crystal & case & method & remark & formation energy relative to 0.5 perovskite SrTiO$_{3}$ + 0.5 perovskite LaScO$_{3}$ [meV per formula unit] \\
\hline
SrTiO$_{3}$–LaScO$_{3}$ perovskite superlattice with (110) orientation & repeating sequence of 1 then 1 cation planes, unstressed cell & r²SCAN+rVV10 & not checked against measurements & 36.2 \\